First-principles data

r2SCAN meta-GGA run on MoO8PaSc2 [Cmmm, no. 65] finished: sizes of spin moments (with spin-orbit coupling, Mo) = 0.47 μB